Calculated properties

Within PBEsol ΔSCF on r2SCAN+rVV10 geometries, a surface Hf atom (bonded to 6 O, and to F of the adsorbate; 1.1 Å below the adsorbate-free surface's top heavy atom) beside intact adsorbed HF on hydroxylated monoclinic HfO₂ (001) facet with 7.6 μ-OH groups per nm² (θ = 0.95 nm⁻²) (remark: its lab check passed, but had no case like this; at best metastable, as a reacted form is lower; less sure for a transition metal in a compound) is found to have a XPS chemical shift of Hf 4f7/2 from the substrate component of 0.22 eV.
Within r2SCAN+rVV10, the band of the symmetric C-H stretch of CH3 bonded to Si (3 modes per cell) at the reacting site after the step SiMe3(NMe2) → SiMe3* + NMe2* on bare Au(111) (1.2 nm² cell) (remark: such values missed their lab check in r2SCAN+rVV10; the real surface's full reconstruction is left out; the product may have lower forms) is found to have a harmonic freq. (intensity-weighted avg.) of 2996 1/cm, a ν_anh (Morse estimate) of 2862 1/cm and a harmonic frequency with H replaced by D of 2151 1/cm.
Within r2SCAN on HSE06 geometries, the Ge–Mg complex (Ge(Al)–Mg(Al)) in α-Al₂O₃ (charge -1, spin 1/2, about C3 symmetry, nucleus: Ge with 6 O at 2.02 to 2.04 Å, part of the defect and with the most spin) (remark: this charge is never the stable one) is found to have a nuclear quadrupole coupling constant CQ of ⁷³Ge of 7.74 MHz and a site spin magnetisation (Voronoi-cell integration) of 0.401 electrons.
Within r2SCAN+rVV10, Br-covered ZrN(100) at a coverage of 14.3 Br atoms/nm², starting from the clean surface (0.84 nm² surface cell) (remark: a rebuilt layer, which a real surface needn't reach; its electronic state is in doubt) is found to have a mean net atomic charge (Bader) of added Br with 2 Zr neighbors of -0.62 e and a ⟨d(Br–Zr)⟩ for added Br bonded to 2 Zr of 2.763 Å.
S on the O site (S(O)) in ordered Hf₀.₅Zr₀.₅O₂ (space group Pc) (orthorhombic (polar), (001) planes occupied alternately by Hf and Zr, defect charge +2, O site with CN = 3, C1 local symmetry) was studied in HSE06 at r2SCAN's lattice, where its length of the defect's S-O bond equals 1.674 Å.
The reaction Zn(SMe2)* + SMe2(g) → Zn(SMe2)2* at a top Zn atom (originally bonded to 4 Cl) on (100) surface of δ-ZnCl₂ (1.82 nm² surface cell) was studied in HSE06-D3(BJ)//r2SCAN+rVV10 (remark: not checked against measurements; a state may be metastable), where its reaction energy of the ligand uptake step equals -0.33 eV.
Interstitial As in ScAl7N8 (space group Cm) (an ordered alloy) was studied in G0W0@r2SCAN + r2SCAN relaxation energies (remark: a lower state may be missing; the host's gap may be too narrow; not converged with the cell's size; not checked against measurements), where its acceptor level (0/-1) above Ev equals 3.41 eV.
Within DFT-PBEsol, titanium substituted for silicon at the (111) twin boundary in MnP-structured NiSi (1 solute atom per 1.14 nm²) (remark: not checked against measurements) is found to have a min E_seg vs. substitutional solute in bulk NiSi (E_seg < 0: segregation favored) of -0.46 eV.
A surface Al atom (bonded to 3 N, and to N of the adsorbate; 1.7 Å below the adsorbate-free surface's top heavy atom) beside intact adsorbed HNMe2 on AlN(0001) slab with three F adatoms per four first-layer Al atoms (θ = 1.00 nm⁻²) was studied in r2SCAN+rVV10 (remark: the slab has an unscreened polarization field; a bond of the surface opens), where its smallest bonded Al–N distance equals 1.89 Å, its longest Al–N bond length equals 1.90 Å and its r(Al_surf–N_ads) equals 2.00 Å.
a silicon vacancy close to the Si(001)/Si₄O₅N₂ interface (3.3 Å into the Si from interface 2, at a site bonded to 4 Si) was studied in DFT-HSE06 (remark: one site in one model; includes a wider rearrangement of the stack; the carrier is trapped on other atoms nearby; its rebonding leaves an atom further out short of a bond; not converged with the cell's size; a broken-symmetry spin state; this method missed its lab check), where its thermodynamic charge-state transition energy (+1/0) from the top of the silicon valence band equals 0.33 eV, its thermodynamic transition level (+1/0), energy below the conduction band minimum of Si equals 0.79 eV, its Fermi level above the amorphous Si₄O₅N₂ VBM at which charge states +1 and 0 have equal formation energy equals 2.53 eV, its CTL (+1/0) depth below the a-Si₄O₅N₂ CBM equals 3.47 eV, its thermodynamic charge-state transition energy (0/-2) from the top of the silicon valence band equals 1.12 eV and its thermodynamic transition level (0/-2), energy below the conduction band minimum of Si equals 0.00 eV.
The reaction Zr(DME)* + 4 F* → ZrF4(DME)(g) (DME = 1,2-dimethoxyethane) at the added Zr atom (originally bonded to 6 F) on β-ZrF₄(100) with one added ZrF₄ unit (1.54 nm² surface cell) was studied in r2SCAN+rVV10 (remark: not checked against measurements), where its etch product desorption energy equals 2.94 eV.
A C atom (bonded to 3 H and Si; one of 3 alike) of intact adsorbed SiMe3(NMe2) on bare zinc-blende ZnS(110) (θ = 0.82 nm⁻²) was studied in r2SCAN on r2SCAN+rVV10 geometries, where its ground-state q_Bader(C) equals -0.75 e, its Bader charge of C with the core hole (hole charge included) equals -1.41 e, its change in adsorbate Bader electron population from the ground state to the core-hole state (overestimates electron transfer) equals 0.09 and its range (max − min) of C 1s shifts over like atoms in the initial-state approximation equals 0.22 eV.
Within binary-encounter-Bethe (BEB) theory on G0W0 levels//ωB97X-D3(BJ), gaseous HfCl(OH) (name: chloro(hydroxo)hafnium) (remark: not checked against measurements; the spin-orbit correction may lower a closed shell slightly too much) is found to have a maximum total ionisation cross section by electron impact of 11.0 Å² and a peak position of the electron-impact ionization cross section of 64 eV.
the aqueous oxidation of the Ge-H bond of GeH(SiH3)2-H (a cluster model of SiGe) by H2O2 with HCl (3 further explicit waters, etchant at 1 mol/L, its parts already together, one-step oxidation) was studied in LC-ωPBE-D3(BJ)/SMD//B3LYP-D4 (remark: this method missed its lab check), where its ΔGRC relative to isolated reactants (T = 25 °C) equals 25.7 kJ mol⁻¹, its free energy of activation (ΔG‡) measured from the separate reactants for rupture of the Ge-H and O-O bonds to give new Ge-O and H-O bonds at 25 °C equals 149.6 kJ mol⁻¹ and its ΔG of the product complex vs. separated reactants (25 °C) equals -365.8 kJ mol⁻¹.
Within DFT-r2SCAN, an In atom (bonded to 6 O; 3.29 Å from the defect) at interstitial H (charge -1; as H on metal; nearest metals In at 1.9 Å, In at 2.0 Å, In at 2.9 Å, In at 3.1 Å and In at 3.3 Å) in amorphous In-Zn-O with In:Zn = 5:1 (remark: not checked against measurements; a learned potential made the glass; usually not the lowest form at this charge; includes a lasting rearrangement of the glass; without the cell's charged background, about 0.2 eV higher per unit of positive charge; with the core hole its sign may differ) is found to have an In 1s binding energy shift in the initial-state approximation, relative to the In mean in the pristine film of -0.13 eV and a defect-induced initial-state shift in the In 1s binding energy of the same atom of 0.22 eV.
Within TASK on r2SCAN geometries, InP (F-43m) with Zr on 3.12% of the In sites (6.1×10²⁰ cm⁻³) (periodic array of neutral dopants, at the undoped r2SCAN+rVV10 lattice, site symmetry -42m, no spin-orbit coupling) (remark: not checked against measurements; another form is close in energy, and other methods may prefer it) is found to have a shift of the valence band maximum on doping, referenced to the host atomic cores of -0.093 eV, a VBM spectral weight of 93 %, a fraction of the valence band edge state on zirconium of 1.7 %, a valence-band-edge spin splitting ΔEv (minority − majority) of 0.012 eV, a CBM shift upon doping, with host-core alignment of 0.050 eV and a fraction of spectral weight preserved at the conduction band edge of 94 %.
the transition state of the gas-phase ligand exchange Ru(Me-amd)2(CO)2 + SiH(CH3)3 → RuH(Me-amd)(CO)2 + Si(CH3)3(N(C(CH3)(NCH3))(CH3)) (singlet path; Me-amd: N,N'-dimethylacetamidinate) was studied in ωB97X-D3(BJ), where its imaginary frequency magnitude equals 41 1/cm, its d(Ru–Si) of the additional bond between the reactants equals 2.67 Å, its Ru-Si MBO (additional reactant–reactant bond) equals 0.32 and its total Hirshfeld charge of the reactant 1 fragment equals 0.05 e.
Within HSE06 + transition-state theory with a kT/h prefactor, an unbroken Si-O bond near the interface of monoclinic HfO₂(001) on top of amorphous SiO₂ (0.6 Å into the amorphous SiO2 from interface 1, total charge 0, reaction: Si-O + NH3 → Si-NH2 + H-O) (remark: one path at one site in one model; the bonds that change differ from those named; not checked against measurements) is found to have a log10 of the ZPE-corrected forward rate constant in s⁻¹ at 125 °C of -7.2, a log10 of the ZPE-corrected forward rate constant in s⁻¹ at 400 °C of 1.3, a decadic logarithm of the ZPVE-corrected rate constant of the reverse reaction in s⁻¹ at 125 °C of -3.0 and a decadic logarithm of the ZPVE-corrected rate constant of the reverse reaction in s⁻¹ at 400 °C of 3.8.
Mo substituting for Si at the C core of a 90° Shockley partial in SiC (space group F4̄3m) (Burgers vector 1/6⟨112⟩, line along ⟨110⟩, glide plane (111), core structure: glide set, with the double-period reconstruction, one defect per 12.3 Å of line) was studied in DFT-r2SCAN, where its shortest interatomic distance from Mo in the bulk crystal (charge state +1) equals 1.99 Å, its net charge on the molybdenum atom from Löwdin population analysis, for the bulk defect with total charge +1 equals 1.10 e and its local magnetic moment of Mo in the bulk host, charge state +1 (Hirshfeld partitioning) equals 0.74 μB.
gaseous LuO (name: lutetium monoxide) was studied in G0W0@ωB97X-D3(BJ)//ωB97X-D3(BJ) (remark: not checked against measurements), where its vertical ionization energy from occupied level 7 (counted from the HOMO, degenerate levels as one) equals 35.9 eV.
Within r2SCAN molecular dynamics, the recoil ejection of WH from the surface of pristine W(110) after an uptake of 14.2 H atoms nm⁻² (WH with its shared ligands kicked outward normal to the surface, its W bonded to 10 surface W and 2 surface H atoms, its H atoms making 2 bonds to surface W, W 1.10 Å under the uppermost atom, 0.85 nm², 0 K, one run at 11.74 eV recoil, fragment being the kicked atoms carrying any ligands that held on, minus any that split away) is found to have a vertical rise of the escaping fragment at 164.26 fs of 3.51 Å, a vertical rise of the escaping fragment at 211.7 fs of 4.01 Å and a vertical rise of the escaping fragment at 263.62 fs of 4.51 Å.
Within r2SCAN+rVV10, one H2O molecule in amorphous-phase La₂Si₂O₇ (at one cell's bottleneck, in a ring of 3 La, 1 Si and 4 O atoms, centred 1.66 Å from the nearest atom of the undisturbed glass, closest contact H to O 1.40 Å) (remark: not checked against measurements; a learned potential made the glass; bonds of the glass change; for the intact gas, which may also react with the glass; a lower site may be missing) is found to have a diffusion barrier (highest point on the lowest-barrier path through the glass, relative to the lowest-energy site) of 1.70 eV.
Within rev-vdW-DF2, F adlayer on the Al-terminated NiAl(100) surface (surface cell area 1.0 nm²) is found to have a WF at 1.0 per nm² of 4.55 eV, an average Bader charge per adsorbate at a coverage of 1.0 nm⁻² of -0.91 e, a WF at 4.0 per nm² of 4.73 eV, an average Bader charge per adsorbate at a coverage of 4.0 nm⁻² of -0.94 e, a WF at 6.0 per nm² of 4.24 eV and an average Bader charge per adsorbate at a coverage of 6.0 nm⁻² of -0.95 e.
Within r2SCAN with a full core hole, an O atom (neighbours Ga at 1.98 Å (which has 5 O), In at 2.03 Å (4 O), In at 2.16 Å (5 O); 2.78 Å from the defect) at an O vacancy (charge +2; the missing O was bonded to 1 In and 2 Ga; nearest metals In at 2.4 Å, Ga at 2.9 Å, In at 3.3 Å, Ga at 3.4 Å and Ga at 3.5 Å) in amorphous In-Ga-O with In:Ga = 1:1 (spectral broadening 1 eV, measured ZnO peak used as the energy calibration standard) (remark: not checked against measurements; a learned potential made the glass; includes a lasting rearrangement of the glass) is found to have an O K-edge XAS peak cross-section (1st of 2 peaks) of 0.82 Mb and a X-ray absorption cross-section σ at the 2nd of 2 O K-edge peaks of 0.58 Mb.
Within transition-state theory on RPBE with r2SCAN+rVV10's prefactor, a single Cu adatom on two layers of pseudomorphic Ru on Pt(111) (remark: not checked against measurements; the added element's arrangement is assumed) is found to have a site-to-site jump frequency per path along the easiest direction at 25 °C of 5.2e+10 s⁻¹ and a site-to-site jump frequency per path along the easiest direction at 100 °C of 1.1e+11 s⁻¹.
a near-interface As dangling bond back-bonded to three Ga atoms in HfO₂/GaAs(110) (1.2 Å into the GaAs from interface 2, the lower (110) face of GaAs against HfO2, total charge 0, reaction: As• + NH3 → As-NH2 + H) was studied in RPBE (remark: one path at one site in one model; the released atom ends up bonded, not free; not checked against measurements), where its IS energy referenced to the separated reactants, neutral dangling bond and gas-phase NH₃ equals 0.67 eV and its formation energy of the final state from the neutral dangling bond and gas-phase NH₃ equals 2.38 eV.
Within HSE06-D3(BJ)//r2SCAN+rVV10 with a CCSD(T) cluster correction, the reaction O-Si(SiCl3)Cl2* + H2O + NH3 → O-Si(SiCl3)Cl(OH)* + NH3·HCl (co-reactant's ligand exchange; following O-H* + Si2Cl6 → O-Si(SiCl3)Cl2* + HCl; the grafted Si is bonded to one O of the surface; SiCl3 = trichlorosilyl) on OH-terminated α-cristobalite SiO₂(101) with 4.9 OH nm⁻² as single silanols (1.63 nm² supercell) (remark: not checked against measurements) is found to have a ΔE_coads, both molecules before reaction, negative if bound of -1.20 eV and a reaction energy ΔEr before product desorption, referenced to the separated reactants of -2.10 eV.
the reaction of H₃O⁺(aq) with the TiO₂ model cluster Ti(OH)₃-OTi(OH)₃ that hydrolyzes the Ti–O bond (3 extra explicit H2O, [etchant] = 1 M, hydrolysis pathway) was studied in LC-ωPBE-D3(BJ)/SMD//B3LYP-D4 (remark: this method missed its lab check; the metal has fewer neighbors than in many solids, so may react far more easily than its film; the metal may hold too few waters; ωB97M-V's barriers on metals are below measured ones; forms with a further bridge, which can be much lower, were left out), where its ΔG‡ at 25 °C (maximum rise in G from the reactants or any prior minimum) equals 32.8 kJ mol⁻¹ and its log₁₀(k_TST/s⁻¹) per bond (25 °C, [etchant] = 1 M) equals 7.0.
Within HISS, substitutional tin (Sn_In) near the interface in an amorphous HfO₂-on-In₃GaZn₂O₈ stack, both layers amorphous (at a depth of 2.4 Å in amorphous In₃GaZn₂O₈ from interface 2, 6-fold coordinated by O) (remark: one site in one model; shallow levels aren't counted) is found to have a Fermi-level-independent charge state in the band gap of amorphous In₃GaZn₂O₈ of 1 e.
the aqueous cleavage of the Sn-O bond of Sn(OH)3-OSn(OH)3 (a cluster model of SnO2) by HF2⁻ (2 further explicit waters, etchant at 1 mol/L, a path on which the metal first binds the new group) was studied in ωB97M-V/SMD//B3LYP-D4 (remark: this method missed its lab check; the metal has fewer neighbors than in many solids, so may react far more easily than its film; the metal may hold too few waters; ωB97M-V's barriers on metals are below measured ones; forms with a further bridge, which can be much lower, were left out), where its ΔG‡ component at 25 °C from the electronic energy in vacuum equals 27.7 kJ mol⁻¹, its solvation contribution to the Gibbs free energy of activation (implicit solvent, 25 °C) equals 23.6 kJ mol⁻¹, its zero-point energy contribution to the Gibbs free energy of activation at 25 °C equals 1.4 kJ mol⁻¹, its thermal contribution to the activation enthalpy (excluding zero-point energy) at 25 °C equals -0.7 kJ mol⁻¹ and its −TΔ‡S (25 °C) equals 1.0 kJ mol⁻¹.
SiH₂Cl₂* scission to SiHCl₂* + H* on Si-terminated PtSi (011) (axis convention b < a < c) precovered by 5.1 F nm⁻² (surface cell area 1.58 nm²) was studied in harmonic transition-state theory on RPBE//rev-vdW-DF2 (remark: the reactant is unbound in this method, so this means little), where its lg(k_fwd/s⁻¹) at 200 °C equals 2.5, its lg(k_fwd/s⁻¹) at 300 °C equals 4.1 and its lg(k_fwd/s⁻¹) at 400 °C equals 5.2.
Within RPBE on r2SCAN geometries, the recoil ejection of O from the surface of bare tetragonal SrTiO3(001), SrO-ended (kick along the outward normal to the O atom, which has 1 O-Ti and 4 O-Sr bonds to the surface and is outermost, 1.21 nm² cell at 0 K) (remark: not checked against measurements) is found to have an unrelaxed removal energy of neutral O (all atoms fixed) of 8.07 eV.